Simulation summary

formula & space group & system & method & result \\
\hline
MoSi2-type Au2Al & - & +0.5% biaxial strain in the (001) plane & GGA-PBEsol & DOS near E_F (about ±0.2 eV) 0.244 states/eV per atom; average v_F 11.45 10⁵ m/s; total energy per atom referenced to zero strain 0.376 meV/atom; average in-plane stress (σ_xx + σ_yy)/2 (tensile > 0) 0.719 GPa \\
RhZnSn & F-43m & on the lattice of AgZnSn & HSE06 hybrid DFT & DOS near E_F (about ±0.2 eV) 0.472 states/eV per atom; average v_F 9.328 10⁵ m/s \\